Formula	Symmetry	System	Functional	Remark	Result
SnTiO3	P21/m, No. 11	+1.2% biaxial strain parallel to (010)	r²SCAN+rVV10	-	lowest optical phonon frequency at Γ (imaginary shown as negative) 55.77 cm⁻¹
MgPtNiAl	F-43m, No. 216	-	GGA-PBEsol	-	B_0 151 GPa
HfTi2N2	Immm, No. 71	-	PET-MAD-S 1.6 (machine-learned potential)	-	mean atomic volume 12 Å³/atom
Cu2VTeS3	Cm, No. 8	-0.75% biaxial strain parallel to (001)	PBEsol+DMFT	-	computed bandgap energy 0.0 eV
RbMgTlF4	I4mm, No. 107	+2.4% biaxial strain parallel to (001)	DFT-LDA	-	computed lowest direct band-gap energy E_dir 4.079 eV
K2SnH6	P-3m1, No. 164	-	r²SCAN	-	E_f -0.1 eV/atom
Z-phase TaCrN	P4/nmm, No. 129	-	MACE-MPA-0 (machine-learned potential)	-	lowest optical phonon frequency at Γ (imaginary shown as negative) 74.64 cm⁻¹
BaScNi2Si2	P4mm, No. 99	-	GGA-PBEsol	without LO-TO splitting	top zone-centre optical mode 344 cm⁻¹
In2B2P3As	P-4m2, No. 115	-	PET-OMAD-S (machine-learned potential)	-	B_0 96 GPa
SrHg2Ge2	I4/mmm, No. 139	-	OFR2	-	E_f -0.2 eV/atom
Rb2CaMgF6	Fm-3m	-	MS2	doubtful: it includes the strain energy of another functional's geometry	E_f -3.3 eV/atom
L12 Pt3Ag	Pm-3m, No. 221	uniaxial [001] strain of -1.6%	rVV10	doubtful	near-Fermi-level density of states (DOS, window half-width ≈ 0.2 eV) 0.995 states/eV per atom